{"compound": "N1 Ta1", "space_group": "P63/mmc", "expt.": "N1 Ta1 (phase not stated): resistivity = 128 μΩ cm (293 K); N1 Ta1 (ε, P-62m): resistivity = 128 μΩ cm", "method": "r²SCAN", "lowest optical phonon at the zone centre (negative if imaginary) [cm⁻¹]": 121.1, "resistivity from phonons at 300 K (in the basal plane) [μΩ cm]": 30.02, "resistivity from phonons at 300 K (along c) [μΩ cm]": 19.79, "electron-phonon coupling constant λ": 0.172, "electrons' mean free path at 300 K [nm]": 16.33}